How well do first-principles methods describe C15 TiCr2?

Lattice constant a. Calculations give 6.809 Å with DFT (r2SCAN) and 6.774 Å with DFT (PBEsol). Experiment gives 6.94 Å (face-centred cubic, low-temperature form).